Computed values

| compound | space group | functional | volume [A^3/atom] |
|---|---|---|---|
| Mg2GeSnN4 | Pc, #7 | DFT (PBE) | 13 |